Relaxed structures from a DFT study of interstitial O near the interface of monoclinic HfO2(001) on amorphous SiO2

They can include metastable forms and reference structures, such as a clean host or a free molecule. Learned potentials proposed many of the starting structures, and made any amorphous part.

A periodic cell (Hf100O357Si78, charge -2), relaxed in HSE06:
535
Lattice="11.5873 11.5557 0 -11.3424 11.5557 0 0 0 26.6217" pbc="T T T"
O -0.959 1.827 0.121
O 0.519 4.082 0.069
O 2.871 8.646 0.102
O -3.528 8.833 0.11
O 7.936 8.83 0.101
O -8.007 11.331 0.1
O 3.456 11.33 0.094
O -0.85 13.393 0.115
O 0.647 15.641 0.058
O 2.998 20.202 0.103
O 1.159 6.744 0.204
O 1.3 18.293 0.217
O -5.165 15.717 0.32
O 6.3 15.71 0.313
O -1.832 5.309 0.519
O 0.586 9.318 0.524
O -8.558 13.86 0.522
O 2.907 13.86 0.519
O -1.719 16.862 0.506
O 0.711 20.869 0.521
O -3.886 11.81 0.638
O 7.583 11.821 0.62
Hf -5.775 11.409 0.704
Hf 5.694 11.414 0.691
O -6.022 7.023 0.783
O 5.438 7.029 0.773
Hf 3.531 6.787 0.984
Hf -1.468 9.021 0.987
Hf 3.655 18.341 0.981
Hf -1.345 20.572 0.984
Hf 0.79 2.236 1.239
Hf 0.906 13.792 1.23
Hf -3.695 4.489 1.265
Hf -3.57 16.042 1.269
Hf -2.217 12.348 1.426
Hf 9.25 12.344 1.421
Hf -6.596 14.755 1.41
Hf 4.863 14.753 1.393
Hf 0.13 5.592 1.595
Hf -9.05 10.106 1.568
Hf 2.412 10.107 1.564
Hf 0.253 17.147 1.593
Hf -4.643 7.992 1.691
Hf 6.82 7.991 1.683
O 3.63 4.898 1.766
O -10.137 11.877 1.786
O 1.321 11.876 1.777
O -3.025 14.238 1.825
O 8.45 14.244 1.822
O 3.749 16.453 1.758
O -5.601 9.736 1.9
O 5.867 9.739 1.89
O -0.837 7.356 2.005
O -0.714 18.91 2.003
O -1.331 10.693 2.403
O 10.135 10.691 2.405
O -5.86 13.006 2.377
O 5.601 13.006 2.351
O -3.716 6.171 2.471
O 1.039 15.338 2.543
O -3.593 17.728 2.465
O 0.918 3.781 2.553
O -8.169 8.367 2.579
O 3.294 8.367 2.571
O -0.633 1.747 2.75
O -2.844 8.673 2.727
O 8.62 8.672 2.721
O -0.517 13.307 2.737
O 1.701 6.278 2.8
O -7.595 10.971 2.791
O 3.869 10.969 2.784
O -5.031 15.572 2.837
O 6.437 15.575 2.831
O 1.819 17.836 2.807
O -1.134 5.117 3.228
O -7.783 14.412 3.24
O 3.694 14.42 3.236
O -1.007 16.682 3.228
O 1.261 9.747 3.279
O -3.183 12.12 3.308
O 8.27 12.115 3.286
O 1.382 21.303 3.276
O -5.56 7.593 3.507
O 5.897 7.587 3.495
Hf 2.631 4.621 3.705
Hf -1.965 6.974 3.723
Hf -11.114 11.565 3.671
Hf 0.342 11.565 3.663
Hf -4.184 13.854 3.715
Hf 7.281 13.852 3.701
Hf 2.758 16.181 3.7
Hf -1.841 18.536 3.725
Hf -6.613 9.36 3.766
Hf 4.85 9.356 3.756
Hf 4.105 12.614 4.04
Hf 1.78 7.934 4.139
Hf -2.792 10.3 4.122
Hf 8.676 10.303 4.114
Hf -7.358 12.615 4.056
Hf 1.904 19.496 4.146
Hf -0.594 3.355 4.174
Hf -5.136 5.693 4.192
Hf -0.474 14.914 4.165
Hf -5.012 17.249 4.189
O -9.391 12.349 4.419
O 2.069 12.368 4.39
O -2.596 3.032 4.517
O 4.335 5.392 4.475
O -4.803 10.042 4.473
O 6.669 10.03 4.466
O -2.477 14.622 4.495
O 4.456 16.967 4.47
O -0.229 7.561 4.559
O -0.104 19.132 4.56
O -0.908 10.561 5.045
O 10.558 10.566 5.05
O 5.999 12.885 5.031
O 1.322 3.638 5.108
O -3.231 5.936 5.123
O -5.459 12.874 5.062
O 1.445 15.208 5.09
O -3.113 17.498 5.112
O -7.803 8.265 5.169
O 3.656 8.256 5.151
O -0.294 1.473 5.347
O -0.182 13.03 5.321
O 2.078 6.075 5.397
O -2.497 8.389 5.375
O -7.073 10.733 5.363
O 4.4 10.73 5.35
O -4.724 15.338 5.396
O 6.746 15.344 5.388
O 2.207 17.652 5.4
O -2.374 19.953 5.377
O 1.376 8.954 5.92
O 8.295 11.306 5.927
O -7.727 13.6 5.918
O 3.734 13.591 5.911
O 1.505 20.538 5.923
O -0.955 4.386 5.954
O 5.968 6.595 6.049
O -3.17 11.272 5.953
O -0.827 15.933 5.963
O -5.492 6.597 6.059
Hf 1.612 1.742 6.307
Hf -5.171 10.971 6.327
Hf 6.299 10.951 6.316
Hf 1.725 13.301 6.278
Hf -2.968 4.056 6.36
Hf 3.941 6.347 6.378
Hf -0.597 8.617 6.354
Hf -2.85 15.614 6.364
Hf 4.065 17.936 6.382
Hf -0.477 20.197 6.355
Hf 3.12 9.654 6.746
Hf -1.427 11.982 6.726
Hf 10.042 11.977 6.733
Hf 5.457 14.31 6.725
Hf 0.793 5.056 6.803
Hf -3.748 7.357 6.811
Hf -8.337 9.669 6.769
Hf -5.999 14.305 6.756
Hf 0.912 16.647 6.784
Hf -3.639 18.914 6.813
O 2.13 11.435 6.988
O 4.391 4.526 7.138
O -4.731 9.131 7.11
O 6.724 9.132 7.119
O -9.314 11.453 7.054
O -2.408 13.767 7.084
O 4.493 16.094 7.108
O -0.132 6.848 7.229
O 9.115 13.798 7.151
O -0.014 18.436 7.22
O -0.569 10.274 7.632
O -0.443 21.846 7.647
O 1.665 3.343 7.719
O 4.014 7.946 7.745
O -5.098 12.598 7.706
O 6.339 12.597 7.656
O 1.797 14.924 7.686
O -2.751 17.221 7.748
O -2.886 5.65 7.773
O -7.445 7.974 7.775
O 4.787 10.51 7.947
O 0.246 12.861 7.908
O 0.114 1.289 7.961
O 2.467 5.888 8.011
O -2.087 8.183 8.035
O -6.653 10.532 7.956
O -4.3 15.182 8.008
O 7.159 15.176 7.99
O 2.591 17.496 8.023
O -1.983 19.764 8.046
O 2.048 9.318 8.496
O 8.943 11.632 8.521
O 2.141 20.873 8.515
O -0.311 4.686 8.606
O -2.446 11.663 8.567
O -7.029 13.981 8.562
O 4.46 14.019 8.554
O -0.123 16.318 8.602
O 6.687 7.043 8.682
O -4.764 7.059 8.686
Hf -10.354 11.131 8.898
Hf 1.111 11.124 8.853
Hf -3.405 13.442 8.934
Hf 8.042 13.428 8.918
Hf 3.361 4.204 8.997
Hf -5.758 8.839 8.968
Hf 5.642 8.798 8.992
Hf 3.477 15.788 8.956
Hf -1.201 6.509 9.084
Hf -1.106 18.08 9.074
Hf 4.825 12.144 9.291
Hf 0.311 14.477 9.331
Hf 0.18 2.895 9.403
Hf -4.331 5.218 9.434
Hf 2.527 7.527 9.434
Hf -2.051 9.82 9.386
Hf 9.348 9.835 9.397
Hf -6.571 12.17 9.367
Hf -4.223 16.768 9.465
Hf 2.625 19.133 9.466
O 2.823 11.932 9.57
O -4.046 9.569 9.745
O -8.587 11.831 9.669
O -1.682 14.167 9.696
O 7.357 9.549 9.762
O 5.24 16.506 9.814
O -1.814 2.387 9.907
O 0.554 7.052 9.901
O -6.215 16.423 9.855
O 0.656 18.691 9.937
O -0.147 10.135 10.173
O -0.101 21.718 10.199
O 2.047 3.175 10.309
O 4.438 7.709 10.349
O -4.658 12.391 10.348
O 6.707 12.422 10.256
O 2.18 14.786 10.269
O -2.354 16.981 10.349
O -2.471 5.368 10.408
O -7.017 7.781 10.391
O -6.284 10.254 10.546
O 0.591 12.586 10.5
O 7.479 14.87 10.526
O 0.505 0.994 10.553
O 2.87 5.584 10.616
O 5.081 10.229 10.582
O -3.972 14.844 10.582
O 2.986 17.201 10.616
O -1.731 7.901 10.733
O -1.648 19.514 10.754
O 2.117 8.738 11.031
O -6.93 13.166 11.133
O 4.43 13.169 11.07
O 2.258 20.414 11.114
O -2.404 10.816 11.187
O 8.925 10.945 11.163
O -0.043 15.45 11.209
O -0.205 3.856 11.258
O -4.72 6.142 11.474
Hf -8.96 12.786 11.522
Hf 2.426 12.85 11.48
O -4.591 17.675 11.503
Hf -2.233 3.615 11.603
Hf 6.982 10.46 11.642
Hf -2.08 15.131 11.576
Hf 4.865 17.532 11.588
Hf 4.725 5.89 11.667
Hf 0.185 8.185 11.745
Hf -4.318 10.501 11.679
Hf 0.248 19.844 11.725
Hf -0.607 11.47 11.82
Hf 10.731 11.571 11.813
Hf 6.23 13.787 11.778
Hf -7.575 9.494 11.915
Hf 3.709 9.438 12.026
Hf -5.042 13.719 11.971
Hf 1.662 16.201 11.984
Hf 1.593 4.609 12.084
O 2.762 11.129 12.164
O -8.446 11.142 12.35
O -1.786 13.19 12.315
Hf -3.032 7.028 12.384
O -3.927 8.744 12.393
O 7.459 8.78 12.418
O 5.15 15.524 12.394
Hf -2.933 18.604 12.372
O 1.619 18.432 12.549
O 1.487 6.737 12.559
O -6.227 15.402 12.578
O -0.294 9.768 12.719
O -0.342 21.439 12.699
O 2.603 2.88 12.836
O 9.704 13.172 12.842
O 2.668 14.529 12.811
O 4.192 7.549 12.916
O 7.248 12.208 12.881
O -7.445 7.708 13.002
O -3.964 12.226 13.035
O 7.705 14.61 13.049
O -1.963 16.607 12.979
O -2.126 4.896 13.123
O -5.971 10.542 13.105
O -3.523 14.645 13.111
O 0.653 0.651 13.153
O -0.979 7.009 13.178
O 5.221 10.628 13.168
O 0.631 12.366 13.228
O -0.821 18.705 13.207
O 3.297 5.378 13.257
O 3.436 16.936 13.275
O 4.961 13.377 13.539
Si 4.106 14.88 13.492
Si 2.765 6.973 13.594
O 2.288 8.881 13.643
Si -7.307 14.676 13.572
O 0.599 16.374 13.626
Si 2.854 18.433 13.586
O 0.449 4.683 13.674
O -6.497 13.17 13.671
Si 8.293 13.225 13.651
Si -2.763 13.34 13.828
Si -0.87 5.531 13.948
Si -0.753 17.182 13.899
Si 4.909 11.833 14.199
O 1.663 21.339 14.249
O -3.47 6.863 14.347
Si -6.307 11.607 14.279
Si -10.707 11.247 14.438
O -3.27 18.501 14.358
Si -0.086 12.376 14.682
O -1.252 13.487 14.653
O 3.416 11.784 14.775
O -7.628 11.04 14.978
O -0.968 11.022 14.98
O 4.026 15.172 15.039
O 10.728 10.982 15.062
O -7.555 15.034 15.086
O 2.409 18.945 15.058
O 2.399 7.152 15.214
Si 1.774 8.688 15.175
O 8.15 13.132 15.267
O -3.488 13.415 15.339
O 0.186 8.673 15.467
O -5.337 11.726 15.543
O 5.905 11.866 15.468
O -0.957 16.954 15.494
Si 1.706 20.334 15.528
O -1.038 5.386 15.556
O -2.436 8.928 15.586
O 8.926 9.09 15.654
O -9.905 11.92 15.7
Si -3.306 7.567 15.767
O 1.091 12.329 15.824
Si -3.161 19.193 15.784
Si -1.04 9.671 15.852
Si 2.464 11.483 16.028
O 0.171 20.185 15.99
Si -1.012 21.31 16.046
O 2.32 9.872 16.141
Si -8.607 11.114 16.239
Si 6.842 12.924 16.245
Si -4.639 12.959 16.318
O 6.71 7.831 16.407
O -4.753 7.9 16.392
O 6.068 14.34 16.491
Si 4.688 15.198 16.491
O -9.021 9.584 16.65
O -5.613 14.225 16.648
Si -6.939 15.128 16.556
O 4.637 5.146 16.808
O 4.875 16.764 16.815
O -2.633 6.694 16.986
Si -1.146 17.356 17.037
O -2.389 18.38 16.984
Si -1.299 5.802 17.086
O -0.978 10.069 17.424
O 3.18 11.98 17.384
O 10.264 10.338 17.539
O -7.95 11.896 17.473
O 3.572 14.603 17.483
O -0.053 6.681 17.645
O 4.466 7.734 17.599
O -8.074 14.569 17.563
O 0.199 18.08 17.577
O -6.95 7.731 17.672
Si 5.984 8.306 17.748
O 7.206 12.303 17.693
Si -5.435 8.33 17.772
O -4.224 12.362 17.771
Si 4.05 6.187 17.893
O -5.236 9.912 17.898
O 6.221 9.889 17.851
O 2.468 6.043 18.045
Si 4.259 17.734 17.956
O 2.68 17.557 18.131
O -1.448 4.589 18.196
O -1.381 16.164 18.153
Si 3.074 13.31 18.291
Si -8.34 13.197 18.353
O 1.448 1.526 18.74
Si 6.952 11.045 18.704
Si -4.439 11.062 18.707
O 1.546 13.472 18.747
Si 1.086 6.417 18.756
Si 1.244 17.873 18.777
Si -1.338 10.507 18.926
Si 10.006 10.564 19.099
O -4.849 7.691 19.161
O 6.533 7.692 19.159
O -2.944 10.603 19.168
O -0.583 11.9 19.248
O 4.779 5.738 19.27
O 8.398 10.641 19.332
O 5.01 17.258 19.304
O 4.068 13.19 19.536
O 1.31 7.729 19.647
O 10.748 11.919 19.557
O -7.354 13.196 19.617
Si -0.73 15.889 19.638
Si -0.772 4.345 19.677
O 0.594 5.207 19.709
O 0.705 16.647 19.686
O 1.351 19.205 19.667
Si 0.409 13.035 19.807
Si 0.337 1.406 19.904
O 5.908 11.334 19.905
O -0.409 2.821 20.022
Si 6.003 6.445 20.034
O -0.722 9.407 19.95
O -5.429 11.34 19.965
O -0.512 14.339 20.014
O -0.661 20.915 19.954
Si -5.368 6.454 20.054
O -4.138 5.456 20.302
O -4.111 16.995 20.275
Si 0.715 8.928 20.514
O -9.701 10.075 20.459
O 1.818 10.122 20.46
Si 0.782 20.433 20.517
Si 4.881 12.343 20.625
Si -6.524 12.297 20.662
O -1.659 16.457 20.836
O -1.725 4.824 20.896
O 1.187 12.534 21.162
O -10.199 12.5 21.254
O 5.871 13.336 21.413
Si -3.184 5.006 21.524
O 5.392 6.846 21.49
O -6.005 6.863 21.499
O -7.684 11.497 21.51
O 3.728 11.625 21.542
O -5.595 13.292 21.514
Si -3.117 16.587 21.482
Si -9.284 11.184 21.582
Si 2.136 11.266 21.571
O -6.178 15.772 22.009
O 5.304 15.793 21.991
O 0.546 8.487 22.067
O 7.816 15.147 22.116
O -3.658 15.164 22.101
O 0.627 20.005 22.075
Si 6.309 14.57 22.33
Si -5.152 14.57 22.362
Si 4.99 5.725 22.582
Si 5.141 17.296 22.579
O -3.12 17.772 22.611
O -3.193 6.187 22.658
O -9.727 10.549 23.026
O 1.674 10.642 23.016
O 3.507 5.85 23.145
O 3.655 17.428 23.134
Si 0.732 9.351 23.418
Si 0.864 20.859 23.424
O 6.135 13.994 23.842
O -5.467 5.858 23.858
O -5.294 14.04 23.896
O -5.364 17.421 23.852
Si -3.963 18.184 23.949
Si -4.067 6.62 23.972
O -0.71 9.813 23.954
O -0.558 21.369 23.968
O -4.339 8.182 24.244
O 7.11 8.188 24.234
O -1.211 12.257 24.343
O 10.26 12.251 24.345
O -0.248 2.983 24.436
O 1.711 4.638 24.385
O -0.109 14.539 24.427
O 1.841 16.212 24.37
O -3.196 10.425 24.508
O 8.286 10.412 24.499
Si 3.207 5.171 24.592
O 1.335 8.441 24.606
O -7.807 12.995 24.601
O 3.63 12.995 24.591
Si 3.342 16.736 24.576
O 1.453 19.939 24.609
O -0.74 5.507 24.764
Si -1.668 10.77 24.812
Si 9.811 10.763 24.815
O -0.611 17.063 24.755
Si -6.531 13.993 24.914
Si 4.917 13.981 24.885
O -7.191 15.454 24.947
O 4.28 15.453 24.911
Si 0.326 4.351 25.083
Si 0.459 15.911 25.072
Si -0.368 1.607 25.224
Si -0.252 13.168 25.221
O -3.172 17.596 25.234
O -3.301 6.037 25.274
Si -4.194 9.416 25.304
Si 7.274 9.417 25.295
O 3.425 6.21 25.744
O -5.523 10.197 25.731
O 5.949 10.207 25.716
O -10.205 12.633 25.676
O 1.249 12.635 25.688
O 3.565 17.761 25.74
Si -1.773 6.224 25.774
Si -1.653 17.776 25.758
O -1.321 7.73 26.008
Si -8.571 12.657 25.993
Si 2.885 12.655 25.992
O -1.196 19.279 26.009
Si 1.373 8.227 26.203
Si 1.501 19.773 26.209
O -1.496 10.763 26.425
O 9.972 10.76 26.429
O -6.122 13.393 26.381
O 5.336 13.391 26.353
